## Li3AgPu2S6 (C2/m)
HSE results
computed direct gap E_g^dir: 1.29 eV

## C4H18N2O9P2 (P-1)
HSE results
computed direct gap E_g^dir: 7.42 eV
computed fundamental gap including spin–orbit effects: 7.42 eV

## perovskite InBiO3 (No. 33)
HSE results
computed direct gap E_g^dir: 4.30 eV
computed fundamental gap including spin–orbit effects: 3.75 eV
computed smallest direct gap including spin–orbit coupling (SOC): 3.84 eV

## WMo2O6 (P42/mnm)
HSE results
computed direct gap E_g^dir: 1.55 eV

## cesium lead tantalum oxide (Cs2PbTa2O7) (No. 44)
HSE results
computed direct gap E_g^dir: 4.77 eV
computed fundamental gap including spin–orbit effects: 4.06 eV
computed smallest direct gap including spin–orbit coupling (SOC): 4.66 eV

## potassium silver protactinium selenide (K2AgPa2Se6) (No. 15)
HSE results
computed direct gap E_g^dir: 1.11 eV

## SnRb2Br2F4 (No. 139)
r2SCAN+rVV10 results
computed direct gap E_g^dir: 4.09 eV
computed fundamental gap including spin–orbit effects: 3.97 eV

## FeAsO4 (No. 82)
HSE results
computed direct gap E_g^dir: 4.62 eV

## BiCuS3 (Pnma)
HSE results
computed direct gap E_g^dir: 1.09 eV
computed fundamental gap including spin–orbit effects: 0.26 eV
computed smallest direct gap including spin–orbit coupling (SOC): 0.26 eV

## Cs2Mg3F8 (C2/m)
HSE results
computed direct gap E_g^dir: 8.11 eV
computed fundamental gap including spin–orbit effects: 7.99 eV

## calcium lead manganese fluoride (CaPbMn2F8) (No. 65)
HSE results
computed direct gap E_g^dir: 5.34 eV
computed fundamental gap including spin–orbit effects: 4.85 eV

## silver mercury indium telluride (Ag3Hg2In3Te8) (No. 81)
HSE results
computed direct gap E_g^dir: 0.69 eV
computed fundamental gap including spin–orbit effects: 0.44 eV
computed smallest direct gap including spin–orbit coupling (SOC): 0.44 eV